Simulation summary

FeScO2Br2 (space group Pmm2, orthorhombic) by HSE06 => calculated monolayer band gap 2.75 eV
CoNi5 (space group C2/m, monoclinic), (001) surface, terminated by a half-occupied layer of Ni, with Ni, Ni and Co beneath by r2SCAN => half the trace of the surface stress tensor (tensile positive) 2.1 N/m
CaInF5 (space group C2/c, monoclinic), Ca on the In site (Ca_{In}) by r2SCAN with HSE06 band edges (remark: further charges may be stable) => spectral width of the emission at T = 300 K (e⁻ capture, initial q = 0) 0.84 eV
SnGeO4 (space group Cmmm, orthorhombic), self-localized electron by r2SCAN (remark: no self-trapped carrier was found) => energy gain of the trapped state over the delocalized state 0.00 eV
Co7NiSi16 (space group Fm-3m, cubic), (100) surface, terminated by a half-occupied layer of Co, with 8 Si beneath by r2SCAN => vertical relaxation of surface cobalt (negative towards the centre of the slab) -0.18 Å
LiBr, neutral Br vacancy, rock-salt, charge 0, unpaired electrons: 1 by RPA+ on r2SCAN's orbitals (remark: this method missed its lab check) => formation energy E_f for μ = ½E(isolated Br2) 4.73 eV
ScVO2(SeO3)2 (space group P21/c, monoclinic), Sc self-interstitial (Sc_{i}) by HSE06 => (+/3+) thermodynamic transition level above the valence band edge 1.89 eV, (+/3+) thermodynamic transition level below the conduction band edge 2.07 eV, (0/+) thermodynamic transition level above the valence band edge 2.45 eV, (0/+) thermodynamic transition level below the conduction band edge 1.51 eV
Nb5Si3 (space group I4/mcm), (112) surface, ending in half a plane of Nb over Nb by r2SCAN => vertical relaxation of surface niobium (negative towards the centre of the slab) -0.20 Å
NdGa3(BO3)4 (space group R32), Ga on Nd's site, in the growth that favours it most by r2SCAN with HSE06 band edges (remark: further charges may be stable) => formation energy E_f of the defect with charge 0 for a Fermi level at the top of the valence band 1.38 eV, formation energy E_f of the defect with charge -1 for a Fermi level at the top of the valence band 5.88 eV, formation energy E_f of the defect with charge -2 for a Fermi level at the top of the valence band 10.26 eV
AgAuC4S4O12F12 (space group C2/c, monoclinic) by r2SCAN+rVV10 => exfoliation energy normalised by in-plane area 10.2 meV/Å², E_exf 12 meV per atom, ionisation energy I of the free-standing layer 6.54 eV
ZnGaON (space group Pca21, orthorhombic), substitutional Si on the Ga site (Si_{Ga}) by r2SCAN with HSE06 band edges (remark: further charges may be stable) => (0/+) thermodynamic transition level above the valence band edge 2.65 eV, (0/+) thermodynamic transition level below the conduction band edge 0.03 eV
La2Sn5 (space group Cmmm, orthorhombic), (010) surface, Sn-terminated, with La beneath by r2SCAN => vertical relaxation of surface tin (negative towards the centre of the slab) -0.73 Å
Sr3Si2B6O16 (space group P-1, triclinic), neutral O monovacancy (V_{O}), 2i site at (0.29, 0.98, 0.68), O-rich conditions by r2SCAN => defect formation energy 6.00 eV
SbS2 (space group C2/m, monoclinic) by r2SCAN+rVV10 => exfoliation energy normalised by in-plane area 22.1 meV/Å², E_exf 110 meV per atom, ionisation energy I of the free-standing layer 5.57 eV
Sr6ZrO8 (space group Fm-3m, cubic), substitutional vanadium on the Zr site by r2SCAN with HSE06 band edges => no. of unpaired e⁻ (charge +1) 0.00, no. of unpaired e⁻ (charge 0) 1, no. of unpaired e⁻ (charge -1) 2, no. of unpaired e⁻ (charge -2) 3
BaGa(BO3)F2 (space group P63/m, hexagonal), O on the F site (O_{F}) by r2SCAN with HSE06 band edges => zero-phonon line for electron capture in charge state 0 4.52 eV, lattice relaxation energy for electron capture by the 0 charge state 1.57 eV, average phonon energy for electron capture in charge state 0 52 meV, lower-bound estimate of the Huang–Rhys parameter S for electron trapping in charge state 0 30.3, classical activation energy for non-radiative electron capture by a centre of charge 0 1.38 eV, peak emission energy E_em for electron capture at charge 0 (if radiative) 2.95 eV
YFe4Si2 (space group Pnnm), neutral Fe vacancy, site 4g at 0.44 0.15 0, Fe-rich by r2SCAN => formation energy of the unrelaxed defect 1.76 eV, variation of the total magnetic moment -1.6 μ_B
CoVSe4 (space group Cm, monoclinic) by r2SCAN+rVV10 => formation energy per atom -0.58 eV atom⁻¹
ErPtSn (space group P-62m, hexagonal), (11-21) surface, terminated by 2 Pt, with 2 Er beneath by r2SCAN => work function φ 3.72 eV
wurtzite AlN (space group P63mc), B on Al's site next to S on N's site by PBE0 => (-/+) thermodynamic transition level above the valence band edge 5.50 eV
Ag4TeSe5 (space group I4/m, tetragonal), (001) surface, Ag4TeSe5-terminated, with Ag4TeSe5 beneath by r2SCAN => work function φ 4.86 eV
LuPt2Si2 (space group P4/nmm, tetragonal), (001) surface, Si-terminated, with 2 Pt beneath by r2SCAN => work function φ 4.52 eV
AgInSiSe4 (space group I-4), (001) surface, ending in half a plane of In over 2 Se, from the bulk band edges by HSE06 => electron affinity χ 4.43 eV
zinc-blende ZnSe (space group F-43m), Cl on Se's site next to In on Zn's site by HSE06 (remark: shallow levels aren't counted) => highest stable charge state 2 e, lower limit of the stable charge-state range 0 e
SrBiS2F (space group P4/nmm, tetragonal), (112) surface, SrS-terminated, with Bi beneath by r2SCAN+rVV10 => half the trace of the surface stress tensor (tensile positive) 0.3 N/m
Dy2O3 (space group Ia-3, cubic), W in an interstitial position (W_{i}) by r2SCAN with HSE06 band edges (remark: further charges may be stable) => no. of unpaired e⁻ (charge 0) 0.00
Li2MgSi (space group P-43m, cubic), Li on the Mg site (Li_{Mg}), direct coordinates 0 0.5 0.5, Wyckoff symbol 3c by DD-RSH-CAM => (-/0) thermodynamic transition level above the valence band edge 0.00 eV, (-/0) thermodynamic transition level below the conduction band edge 0.44 eV
Ti2FeNiSb2 (space group R3m, rhombohedral), (10-11) surface, Ti-terminated, with Sb and Fe beneath, from the bulk band edges by r2SCAN => electron affinity χ 2.63 eV
Bi2OS2 (space group C2/m, monoclinic) by HSE06 => calculated monolayer band gap 2.73 eV
brownmillerite-type Sr2In2O5, substitutional F on the O site (F_{O}), Wyckoff position 8c at (0.02, 0.74, 0.24), growth conditions giving the defect its lowest formation energy by r2SCAN with HSE06 band edges => formation energy (E_F = E_g/2) -0.18 eV
GaVO4 (space group Cmcm), interstitial H by r2SCAN with HSE06 band edges => 0–0 transition energy for hole capture starting from charge state 0 3.30 eV, reorganization energy for hole capture by the q = 0 defect 0.91 eV, average vibrational quantum for hole capture by a center of charge 0 87 meV, Huang–Rhys factor S (lower bound, hole capture, q = 0) 10.4, classical barrier for nonradiative hole capture in charge state 0 1.59 eV, luminescence band maximum for radiative capture of a hole by the defect with charge 0 2.40 eV
Pb2O3 (space group P21/c, monoclinic), (10-1) surface, O-terminated, with O and O beneath, from the bulk band edges by HSE06 => electron affinity χ 4.51 eV